| compound | space group | case | theory | result |
|---|---|---|---|---|
| MgLuPt2Al2 | P-3m1, no. 164 | - | r2SCAN | ρλ along the c-axis 11.22 10⁻¹⁶ Ω m² |
| NbV2Ga3 | C2/m, no. 12 | - | LDA | average volume per atom 14.0 Å³ per atom |
| CaMg2P2 | P-3m1, no. 164 | -3.6% [0001] uniaxial strain, lateral dimensions fixed | WC | calculated minimum direct band gap 2.337 eV |
| Pb3S2Cl2 | C2/m, no. 12 | - | mBEEF | average volume per atom 32.4 Å³ per atom |